First-principles data

At the r2SCAN level, ZrTi₃S₈ in R3̄m shows a crystal density of 3.277 g cm⁻³, a mean NN distance of 2.445 Å, an a-axis length of 6.966 Å, a c lattice constant of 17.77 Å, an avg. distance from Ti to its 6 NNs of 2.436 Å and an avg. distance from Zr to its 6 NNs of 2.550 Å.
At the SevenNet-l3i5 (machine-learned potential) level, caesium hexafluoroosmate(V) in R3̄m shows a lowest zone-center optical phonon frequency (negative if imaginary) of -35.91 cm⁻¹.
At the HISS level, TiCoGe in P6₃/mmc (same cell size and shape as MnCoGe) shows a calculated band gap Eg of 0.00 eV.
According to SevenNet-0 (machine-learned potential), TiRu₃B in Pm3̄m has an aggregate compressional wave velocity VP of 6.284 km s⁻¹, a transverse wave speed cT in a polycrystalline solid of 2.905 km s⁻¹ and a Debye temperature ΘD from the average sound velocity of 409.4 K.
At the PBEsol level, LaY₃O₄F₄ in I4mm shows a bulk modulus B0 of 128 GPa.
According to PBEsol on HSE06 bands + SOC, zirconium orthogermanate in Cmmm ((010) in-plane biaxial strain of -0.75%) has an isotropic average of the electron mobility at room temperature of 178.8 cm2/V·s, an average electron mobility μe parallel to the strain plane at room temperature of 214.5 cm2/V·s and a μe,⊥(300 K) along the strain-plane normal of 107.3 cm2/V·s.
According to r²SCAN+rVV10+SOC, InGa₃AlSb₅ in R3m has an E_form of -0.19 eV atom⁻¹.
In the lab, unstrained AgInSe2 (chalcopyrite, I-42d) shows a band gap of 1.24 eV (300 K). At the HSE03 level, chalcopyrite silver indium diselenide in I4̄2d (-4.5% strain along [110], no Poisson relaxation) shows a calculated band gap Eg of 0.85 eV.
According to PBEsol, InGa₂Al₃Sb₆ in Pmm2 (remark: without LO-TO splitting) has a highest optical phonon frequency at Γ of 322 cm⁻¹.
According to PET-OMat-S (machine-learned potential), LiTaRuSi in F4̄3m has a lowest zone-center optical phonon frequency (negative if imaginary) of 213.4 cm⁻¹.
According to r2SCAN, Cs₂TaOCl₅ in I4mm has an E_form of -2.19 eV atom⁻¹.
According to PBEsol, Sr2ZnO2Br2 in C2/m (+0.5% biaxial strain in the (100) plane) has a lowest zone-center optical phonon frequency (negative if imaginary) of 59.34 cm⁻¹, an orientationally averaged electronic relative permittivity εr,∞ of 3.871 and a n∞ (orientational average) of 1.968.
According to PBEsol, BaSn2 in Imma (remark: without LO-TO splitting) has a highest optical phonon frequency at Γ of 132 cm⁻¹.
According to rVV10, ZrSn₂S₄Se₂ in Cm (+1.5% equibiaxial strain in (010), other strain components zero) has a lowest zone-center optical phonon frequency (negative if imaginary) of 37.93 cm⁻¹.
According to MACE-MPA-0 (machine-learned potential), Ag₃Co₄Si₄ in I4̄3m (remark: without LO-TO splitting) has a highest optical phonon frequency at Γ of 428 cm⁻¹.
According to M05-2X, SrCaAu₂P₂ in P3̄m1 has a calculated direct band gap of 2.092 eV.